DFT results

Formula & Symmetry & System & Theory & Remark & Result \\
\hline
BaAu2O4 & I41/a & self-trapped hole & r2SCAN & no self-trapped carrier was found & trapping energy 0.00 eV \\
Sr5SeS4 & C2/m & self-trapped hole & r2SCAN+rVV10 & - & trapping energy 0.02 eV; level above valence band 0.59 eV; distortion energy 0.57 eV \\
Wadsley–Roth Nb9O25P & I-4, #82 & self-localized hole & r2SCAN & By its imaginary polar vibration the perfect crystal would distort at 0 K, and these numbers are for the undistorted form & trapping energy 0.69 eV; level above valence band 2.01 eV; distortion energy 1.32 eV \\
potassium orthostannate & P-1, #2 & small electron polaron & r2SCAN & no self-trapped carrier was found & trapping energy 0.00 eV \\
PZO & Pbam, #55 & self-localized hole & r2SCAN & - & trapping energy 0.29 eV; level above valence band 1.22 eV; distortion energy 0.93 eV \\
aragonite-type lead carbonate & - & small electron polaron & r2SCAN & - & trapping energy 0.20 eV; level below conduction band 2.47 eV; distortion energy 2.27 eV \\
Ca8AsP3I4 & R-3m & self-trapped hole & r2SCAN+rVV10 & - & trapping energy 0.13 eV; level above valence band 0.40 eV; distortion energy 0.27 eV \\
Al7Sr6O16F & I-42d, #122 & small electron polaron & r2SCAN & no self-trapped carrier was found & trapping energy 0.00 eV \\
Na2KP3O9 & P-1, #2 & self-localized hole & r2SCAN & - & trapping energy 1.23 eV; level above valence band 2.83 eV; distortion energy 1.60 eV \\
lithium hexafluorohafnate & P-31m, #162 & self-localized hole & r2SCAN & - & trapping energy 2.02 eV; level above valence band 4.58 eV; distortion energy 2.56 eV; hopping barrier 0.14 eV \\
gallium(II) sulfide & R-3m, #166 & small electron polaron & r2SCAN+rVV10 & no self-trapped carrier was found & trapping energy 0.00 eV \\
ordered Mg0.5Hg0.5O & R-3m, #166 & self-localized hole & r2SCAN & no self-trapped carrier was found & trapping energy 0.00 eV \\
ordered In0.875Al0.125As & F-43m, #216 & small electron polaron & r2SCAN+rVV10 & no self-trapped carrier was found & trapping energy 0.00 eV \\
AlSr2GeP & P21/m, #11 & self-localized hole & r2SCAN+rVV10 & no self-trapped carrier was found & trapping energy 0.00 eV \\
α-Bi2O2(SeO3) & Aem2 & self-trapped hole & r2SCAN+rVV10 & - & trapping energy 0.43 eV; level above valence band 1.20 eV; distortion energy 0.77 eV; hopping barrier 0.13 eV \\
CdHg2MgTe4 & I-42m, #121 & self-localized hole & r2SCAN+rVV10 & no self-trapped carrier was found & trapping energy 0.00 eV \\